Q: What does r2SCAN+U give for orthorhombic Mn2O9P2 [Pnma, no. 62]?
A: The electron effective mass along b is 1.4 m_e and the electron effective mass along c is 2.5 m_e.